Computed values

- aqueous conversion of [Co(O2)(H2O)5]⁺ (octahedral, quintet, ligand bound by 1 O) to [Co(O2)(H2O)4]⁺ (octahedral, quintet, ligand bound by 2 O), balanced by liquid water; ligand, in any protonation state: peroxide: ωB97M-V/SMD//B3LYP-D4 with no outer waters (remark: not checked against measurements; a ligand is largely a radical, so the oxidation state is only formal) standard Gibbs energy change at 25 °C 5.4 kJ/mol
- the aqueous conversion of [Ce(C6H4O2)(OH)(H2O)4] (distorted pentagonal bipyramidal, doublet, ligand bound by 2 phenolic O) to [Ce(C6H4O2)(OH)(H2O)2] (trigonal bipyramidal, doublet, ligand bound by 2 phenolic O), balanced by liquid water; ligand, in any protonation state: catecholate: r2SCAN-D4/SMD//B3LYP-D4 with no outer waters (remark: not checked against measurements; Ce's f orbital was held fixed, which can move it by several kJ/mol) standard Gibbs energy change at 25 °C -2.5 kJ/mol
- aqueous conversion of [Bi(HO2)(OH)(H2O)3]⁺ (square pyramidal, singlet, ligand bound by 1 O, protonated at O) to [Bi(HO2)(OH)(H2O)2]⁺ (seesaw, singlet, ligand bound by 1 O, protonated at O), balanced by liquid water; ligand, in any protonation state: peroxide: ωB97M-V/SMD//B3LYP-D4 with 12 explicit outer waters and a learned potential's vibrations (remark: not checked against measurements; unsure by about 10 kJ/mol) standard Gibbs energy change at 25 °C 5.0 kJ/mol
- the aqueous conversion of [Ga(H3SiO4)(OH)(H2O)4]⁺ (octahedral, singlet, ligand bound by 1 O, protonated at O ×3) to [Ga(H3SiO4)(OH)(H2O)3]⁺ (trigonal bipyramidal, singlet, ligand bound by 1 O, protonated at O ×3), balanced by liquid water; ligand, in any protonation state: silicate: ωB97M-V/SMD//B3LYP-D4 with no outer waters (remark: not checked against measurements) standard Gibbs energy change at 25 °C 7.3 kJ/mol
- aqueous conversion of [Co(HO2)3(H2O)3]⁻ (octahedral, quartet, ligand bound by 3 O, protonated at O ×3) to [Co(HO2)3(H2O)]⁻ (tetrahedral, quartet, ligand bound by 3 O, protonated at O ×3), balanced by liquid water; ligand, in any protonation state: peroxide: LC-ωPBE-D3(BJ)/SMD//B3LYP-D4 with no outer waters (remark: not checked against measurements) standard Gibbs energy change at 25 °C -30.1 kJ/mol
- aqueous conversion of [Zr(H3SiO4)(OH)(H2O)6]²⁺ (dodecahedral, singlet, ligand bound by 1 O, protonated at O ×3) to [Zr(H3SiO4)(OH)(H2O)5]²⁺ (pentagonal bipyramidal, singlet, ligand bound by 1 O, protonated at O ×3), balanced by liquid water; ligand, in any protonation state: silicate: r2SCAN-D4/SMD//B3LYP-D4 with no outer waters (remark: not checked against measurements) standard Gibbs energy change at 25 °C -4.2 kJ/mol
- aqueous conversion of [TiO(C2H4NO2)(OH)3(H2O)]²⁻ (distorted octahedral, singlet, ligand bound by 1 amine N) to [TiO(C2H4NO2)(OH)3]²⁻ (trigonal bipyramidal, singlet, ligand bound by 1 amine N), balanced by liquid water; ligand, in any protonation state: glycinate: LC-ωPBE-D3(BJ)/SMD//B3LYP-D4 with no outer waters (remark: not checked against measurements) standard Gibbs energy change at 25 °C -14.2 kJ/mol
- aqueous conversion of [MnCl3(H2O)2]⁻ (trigonal bipyramidal, sextet) to [MnCl3(H2O)]⁻ (tetrahedral, sextet), balanced by liquid water: LC-ωPBE-D3(BJ)/SMD//B3LYP-D4 with no outer waters (remark: not checked against measurements) standard Gibbs energy change at 25 °C -8.8 kJ/mol